DFT results

AgB in R-3m was studied in HSE (remark: doubtful), where its Fermi-surface average of vF equals 10.17 10⁵ m/s.

Within r²SCAN, AuSn2In in I-4m2 (on the lattice of AuAg2In) (remark: doubtful) is found to have a Fermi-surface average of vF of 13.02 10⁵ m/s.

Within HSE, YHfInAl in P4mm (remark: doubtful) is found to have a Fermi-surface average of vF of 3.935 10⁵ m/s.

Within HSE12s, LaAl2Sb in P4/mmm (remark: doubtful) is found to have a Fermi-surface average of vF of 6.115 10⁵ m/s.